First-principles data

HSE06 ΔSCF on r²SCAN geometries run on baddeleyite-type HfO2, Ba–H complex (Ba_Hf–H_i), charge -3, on the O site with 3 Hf at 2.04 to 2.14 Å, atom: Ba with 7 O at 2.37 to 2.70 Å and 1 H at 2.57 Å, part of the defect (remark: such values missed their lab check, which had only other elements) finished: Ba 3d core-level binding energy shift relative to substitutional Ba on the Hf site in charge state -2 = -0.01 eV